Computed values

Q: What does DFT-PBEsol give for Mn3Fe5Co (Imm2, orthorhombic)?
A: The average distance from Mn to its 8 nearest neighbors is 2.407 Å.